{"compound": "V_O filled by one H in low-density amorphous InGaZnO4 (mass density 4.75 g/cm³)", "system": "avg. over sites", "method": "r2SCAN meta-GGA", "remark": "a learned potential made the glass; not checked against measurements; the RPA puts such levels lower in energy; some of its traps are shallow in r2SCAN, and may ionise in a larger cell", "transition level below conduction band (+1/-1) [eV]": -0.53, "transition level below conduction band (+1/-1, after any downhill hop at each charge) [eV]": -0.65}